DFT results

the (11-20) Al2GaAs2Sb surface (space group P3m1) (8.3 Å film) was studied in HSE, where its E_vac − E_CBM equals 3.95 eV.